| Formula | Space group | Theory | Result |
|---|---|---|---|
| IrNi₃ | C2/m, #12 | r²SCAN | electric field gradient (EFG) Vzz at iridium nuclei -3.52 ×10²¹ V/m²; Ir quadrupolar asymmetry parameter ηQ 0.67; Ir NQCC (absolute value) 69.5 MHz; max. NQR freq. (Ir) 37.3 MHz |
| La2Pt6SnB | R-3m | r²SCAN | electric field gradient (EFG) Vzz at platinum nuclei -14.0 ×10²¹ V/m²; Pt quadrupolar asymmetry parameter ηQ 0.96 |